- orthorhombic LiBiMoO6 in Imma, No. 74: PET-MAD-S 1.6+D3(BJ) (machine-learned potential) shear modulus (Hill average) 66.18 GPa, Young's modulus (Hill average) 160.7 GPa, Poisson's ratio (Hill average) 0.214, longitudinal speed of sound in a polycrystal 6.155 km/s, transverse speed of sound in a polycrystal 3.713 km/s, elastic Debye temperature 488.3 K
- trigonal Sc5AlN6 in P-3m1, No. 164: MACE-MPA-0 (machine-learned potential) shear modulus (Hill average) 152.7 GPa, Young's modulus (Hill average) 367.3 GPa, elastic constant C11 422.9 GPa, elastic constant C12 112.5 GPa, elastic constant C13 83.12 GPa, elastic constant C33 452.3 GPa
- beta-MgCl2: PBE+D3(BJ) shear modulus (Hill average) 12.86 GPa, Young's modulus (Hill average) 32.20 GPa, energy relative to the R-3m structure -0.07 meV/atom, Poisson's ratio (Hill average) 0.252
- MgCo3O4 in Cm: SevenNet-0 (machine-learned potential) shear modulus (Hill average) 24.79 GPa, Young's modulus (Hill average) 69.25 GPa, Poisson's ratio (Hill average) 0.397, longitudinal speed of sound in a polycrystal 5.685 km/s, transverse speed of sound in a polycrystal 2.354 km/s, elastic Debye temperature 343.5 K
- TiSiC2 in P3m1: PET-OMAD-S (machine-learned potential) shear modulus (Hill average) 77.57 GPa, Young's modulus (Hill average) 203.6 GPa, elastic constant C11 321.5 GPa, elastic constant C12 108.3 GPa, elastic constant C13 104.7 GPa, elastic constant C33 349.6 GPa
- orthorhombic SbTaO4 in Cmmm, No. 65: PBEsol shear modulus (Hill average) 61.46 GPa, Young's modulus (Hill average) 163.5 GPa, Poisson's ratio (Hill average) 0.330, longitudinal speed of sound in a polycrystal 5.669 km/s, transverse speed of sound in a polycrystal 2.854 km/s
- Sb4S3Te3 in C2/m: PBE+D3(BJ) shear modulus (Hill average) 20.07 GPa, Young's modulus (Hill average) 50.52 GPa, Poisson's ratio (Hill average) 0.259, longitudinal speed of sound in a polycrystal 3.297 km/s, transverse speed of sound in a polycrystal 1.881 km/s, elastic Debye temperature 204.3 K
- Cu2Co3Ni3 in P4mm: MACE-MPA-0 (machine-learned potential) shear modulus (Hill average) 87.40 GPa, Young's modulus (Hill average) 226.0 GPa, elastic constant C11 246.7 GPa, elastic constant C12 143.9 GPa, elastic constant C13 147.2 GPa, elastic constant C33 269.2 GPa
- trigonal Ba2SbI in P3m1, No. 156: PET-OMat-S (machine-learned potential) shear modulus (Hill average) 3.73 GPa, Young's modulus (Hill average) 10.45 GPa, elastic constant C11 27.64 GPa, elastic constant C12 10.19 GPa, elastic constant C13 12.87 GPa, elastic constant C33 32.79 GPa
- orthorhombic In4As3Sb in Amm2, No. 38: PBEsol (remark: doubtful) shear modulus (Hill average) 23.88 GPa, Young's modulus (Hill average) 62.05 GPa, Poisson's ratio (Hill average) 0.299, Vickers hardness (empirical estimate) 3.607 GPa, longitudinal speed of sound in a polycrystal 3.853 km/s, transverse speed of sound in a polycrystal 2.064 km/s
- rhombohedral In5GaN6 in R3, No. 146: SevenNet-l3i5 (machine-learned potential) shear modulus (Hill average) 55.33 GPa, Young's modulus (Hill average) 145.7 GPa, elastic constant C11 210.1 GPa, elastic constant C12 103.5 GPa, elastic constant C13 82.72 GPa, elastic constant C33 231.6 GPa
- cubic Ba2TiSnO6 in Fm-3m, No. 225: rigid-ion Morse (force field) shear modulus (Hill average) 88.35 GPa, Young's modulus (Hill average) 223.5 GPa, elastic constant C11 240.0 GPa, elastic constant C12 117.8 GPa, elastic constant C44 113.2 GPa, Poisson's ratio (Hill average) 0.265